Simulation summary

With hybrid DFT (HSE06), we obtain for the (11-20) surface of GaPd2Ba (R-3m, #166) (slab thickness = 4.4 Å) (remark: doubtful: it includes the strain energy of another functional's geometry) a surface energy of 0.83 J/m2. With DFT (r2SCAN), we obtain for H_i^0 in Pt9Ti2Sc (P4/mmm, #123) (supercell of 24 atoms) a largest shift of a host atom of 0.061 Å. Calculations on S_Se (site 1 of 3) in a sheet of ordered WSe1.5Te0.5 (5.56% S substitution) with DFT (LDA) (remark: doubtful: the result may owe much to the strain of another method's geometry) yield a work function of 5.26 eV. Calculations on the (100) surface of IrNb2Si2 (P4/mbm, #127) (slab thickness = 9.2 Å) with DFT-PBEsol yield a work function of 4.34 eV. Calculations on Ni substituting for Cu in CuSbF6 (P-31c) (1 in 6) with DFT (r2SCAN) yield a substitution energy of -0.47 eV. With DFT (r2SCAN), we obtain for H2Cu3O2F4 (P21/c, #14) (remark: not the ground state) a lattice constant a of 5.502 Å, a lattice constant b of 4.797 Å and a lattice constant c of 9.823 Å. With r2SCAN+rVV10, we obtain for CuBa2O3 (Immm, #71) a calculated band gap of 0.00 eV. Calculations on Au_Pd in Ag3PdBa4 (Pmm2, #25) (1/4 substitution) with rev-vdW-DF2 yield a density of states within about 0.4 eV of the Fermi level of 0.677 states/eV per atom.